Calculated properties

Crystal	Space group	Functional	Remark	me* [mₑ]
Br3 Cl1 Pt1	Cc	rVV10	doubtful	1.84
Hf1 O3 Zn1	R3c	vdW-DF-C09	-	0.39
F6 Li1 Ru1	P312	r²SCAN-L	-	5.58
Ge5SiN8	F-43m	DFT (LDA)	-	0.37